Relaxed structures from a DFT study of the aqueous equilibrium [Ge(OH)5]⁻ + C7H6O3 ⇌ [Ge(C7H4O3)(OH)3]⁻ + 2 H2O; ligand, in any protonation state: salicylate

They can include metastable forms and fragments. Learned potentials proposed many of the starting structures.

A dissolved species (7 C, 1 Ge, 9 H and 7 O atoms, charge -1, singlet), relaxed in B3LYP-D4 in a continuum of water:
24
pbc="F F F"
Ge 2.819 1.755 0.465
O -1.829 -0.345 -2.583
C -1.975 -0.873 -1.349
C -3.083 -1.699 -1.1
C -3.266 -2.26 0.16
C -2.351 -2.012 1.195
C -1.253 -1.194 0.952
C -1.042 -0.612 -0.312
C 0.138 0.264 -0.557
O 0.945 0.478 0.401
O 0.291 0.766 -1.716
H -3.789 -1.886 -1.912
H -4.134 -2.901 0.339
H -2.5 -2.456 2.182
H -0.532 -0.989 1.745
O 2.541 2.142 -1.25
O 4.328 2.763 0.589
O 3.547 0.172 0.91
O 1.866 2.597 1.737
H -0.993 0.202 -2.552
H 1.72 1.687 -1.57
H 4.699 2.742 1.484
H 2.855 -0.508 0.916
H 1.001 2.166 1.827

A dissolved species (7 C, 1 Ge, 7 H and 6 O atoms, charge -1, singlet), relaxed in B3LYP-D4 in a continuum of water:
21
pbc="F F F"
Ge 1.089 -1.111 -1.668
O -0.498 -0.852 -0.778
C -0.742 0.007 0.232
C -1.889 -0.251 1.008
C -2.227 0.576 2.073
C -1.428 1.685 2.392
C -0.301 1.95 1.624
C 0.063 1.13 0.537
C 1.261 1.498 -0.265
O 1.622 0.713 -1.243
O 1.895 2.537 -0.033
H -2.499 -1.119 0.752
H -3.119 0.354 2.663
H -1.689 2.334 3.231
H 0.328 2.812 1.851
O 0.53 -2.794 -2.209
O 1.334 -0.594 -3.378
O 2.483 -1.649 -0.65
H 0.105 -3.275 -1.483
H 1.124 -1.337 -3.964
H 2.557 -2.615 -0.693

A dissolved species (7 C, 1 Ge, 9 H and 7 O atoms, charge -1, singlet), relaxed in B3LYP-D4 in a continuum of water:
24
pbc="F F F"
Ge -0.518 -3.095 -0.475
O 2.73 1.742 0.168
C 1.444 2.138 0.29
C 1.184 3.494 0.545
C -0.128 3.941 0.675
C -1.205 3.048 0.555
C -0.95 1.704 0.305
C 0.366 1.224 0.168
C 0.626 -0.216 -0.1
O -0.381 -0.995 -0.187
O 1.823 -0.61 -0.231
H 2.028 4.182 0.637
H -0.315 5 0.872
H -2.232 3.404 0.657
H -1.773 0.995 0.209
O -1.452 -2.566 -1.931
O 1.262 -3.208 -0.575
O -1.374 -3.044 1.114
O -0.705 -4.915 -0.69
H 2.703 0.761 -0.013
H -1.749 -3.355 -2.412
H 1.656 -2.306 -0.479
H -1.423 -2.127 1.428
H -1.618 -5.196 -0.528

A dissolved species (7 C, 1 Ge, 9 H and 7 O atoms, charge -1, singlet), relaxed in B3LYP-D4 in a continuum of water:
24
pbc="F F F"
Ge -3.007 -0.528 -0.182
O 2.623 -1.86 0.414
C 2.562 -0.523 0.234
C 3.76 0.209 0.256
C 3.738 1.588 0.074
C 2.526 2.266 -0.133
C 1.338 1.544 -0.156
C 1.33 0.147 0.025
C 0.054 -0.615 -0.002
O -1.022 0.043 -0.21
O 0.08 -1.868 0.173
H 4.698 -0.326 0.419
H 4.678 2.146 0.094
H 2.515 3.348 -0.275
H 0.386 2.052 -0.315
O -4.834 -0.853 -0.258
O -2.544 -2.262 -0.235
O -2.995 0.312 1.421
O -3.052 0.487 -1.675
H 1.683 -2.191 0.367
H -5.082 -1.599 0.309
H -1.571 -2.34 -0.088
H -3.903 0.336 1.763
H -3.959 0.488 -2.021

A dissolved species with 12 outer waters (7 C, 1 Ge, 33 H and 19 O atoms, charge -1, singlet), relaxed in B3LYP-D4 in a continuum of water:
60
pbc="F F F"
Ge -0.04 0.353 0.08
O -5.274 -0.823 -2.229
C -5.071 -1.752 -1.271
C -6.091 -2.681 -1.013
C -5.919 -3.654 -0.034
C -4.728 -3.724 0.707
C -3.715 -2.806 0.454
C -3.864 -1.807 -0.529
C -2.779 -0.823 -0.781
O -1.726 -0.905 -0.061
O -2.934 0.05 -1.683
H -7.014 -2.621 -1.595
H -6.722 -4.37 0.156
H -4.597 -4.492 1.472
H -2.78 -2.848 1.015
O -0.523 1.169 -1.44
O 1.492 1.359 0.207
O 0.849 -1.224 -0.009
O -0.701 0.862 1.668
H -4.447 -0.268 -2.263
H -1.425 0.863 -1.708
H 1.853 1.462 1.119
H 0.213 -1.946 -0.135
H -1.568 0.449 1.91
O 2.757 1.704 2.659
H 2.17 1.156 3.22
H 3.506 1.107 2.438
O 3.771 0.304 -0.895
H 4.292 0.128 -0.086
H 2.905 0.621 -0.537
O 3.55 2.358 -2.711
H 3.013 2.969 -2.149
H 3.825 1.649 -2.084
O 1.208 1.032 -3.598
H 2.04 1.48 -3.325
H 0.622 1.075 -2.806
O -1.437 -1.331 4.767
H -1.359 -2.294 4.684
H -0.565 -0.976 4.463
O 2.4 -1.834 2.134
H 1.856 -1.669 1.32
H 2.444 -2.797 2.233
O 5.673 3.613 -3.922
H 6.243 3.95 -3.215
H 4.925 3.171 -3.451
O 4.588 -0.232 1.772
H 3.907 -0.931 1.934
H 5.388 -0.526 2.231
O 1.835 3.724 -1.047
H 2.236 4.328 -0.405
H 1.652 2.888 -0.54
O 0.01 2.516 -5.567
H 0.45 2.006 -4.841
H 0.018 3.435 -5.261
O 0.832 -0.145 3.726
H 0.287 0.242 2.997
H 1.365 -0.839 3.276
O -2.984 -0.178 2.788
H -3.406 -0.869 2.256
H -2.505 -0.662 3.505

A dissolved species with 12 outer waters (7 C, 1 Ge, 31 H and 18 O atoms, charge -1, singlet), relaxed in B3LYP-D4 in a continuum of water:
57
pbc="F F F"
Ge -0.993 -0.103 -0.795
O -2.408 0.462 0.231
C -2.327 1.319 1.27
C -3.318 1.203 2.262
C -3.31 2.041 3.372
C -2.313 3.019 3.521
C -1.34 3.147 2.539
C -1.327 2.312 1.404
C -0.285 2.512 0.373
O -0.22 1.688 -0.621
O 0.518 3.469 0.44
H -4.085 0.436 2.14
H -4.086 1.93 4.134
H -2.305 3.672 4.396
H -0.563 3.907 2.63
O -1.834 -1.741 -1.045
O -0.817 0.217 -2.549
O 0.41 -0.702 0.165
H -1.98 -2.185 -0.178
H -1.042 -0.555 -3.125
H 0.449 -1.689 0.226
O 1.865 0.92 -3.055
H 0.912 0.704 -2.933
H 2.315 0.387 -2.363
O 2.421 3.291 -1.634
H 1.707 3.375 -0.961
H 2.161 2.513 -2.18
O 3.519 -2.85 0.289
H 3.426 -1.932 -0.074
H 3.9 -2.735 1.172
O -1.373 -1.847 -4.332
H -2.297 -1.959 -4.011
H -0.88 -2.544 -3.855
O -3.781 -1.934 -2.914
H -4.22 -2.793 -2.827
H -3.155 -1.881 -2.146
O 4.071 1.944 0.156
H 3.588 2.482 -0.518
H 3.621 2.181 0.995
O 2.423 2.684 2.31
H 2.622 3.29 3.04
H 1.755 3.142 1.755
O 0.822 -3.425 0.32
H 1.804 -3.311 0.356
H 0.605 -3.631 -0.615
O -0.279 -3.576 -2.269
H -0.787 -4.398 -2.343
H -0.894 -2.928 -1.829
O -1.738 -3.044 1.419
H -0.812 -3.288 1.207
H -2.203 -3.887 1.525
O 1.185 0.155 2.709
H 1.614 1.029 2.606
H 0.889 -0.09 1.806
O 2.954 -0.394 -0.788
H 3.383 0.4 -0.382
H 2.036 -0.409 -0.425
